compound; theory; hole barrier from BaTiO₃ into CaSnO₃ [eV]; computed Eg(BaTiO₃) [eV]; computed Eg(CaSnO₃) [eV]
BaTiO3/CaSnO3 on CaSnO3(001); a dielectric-dependent hybrid + spin-orbit coupling; 1.075; 3.199; 4.986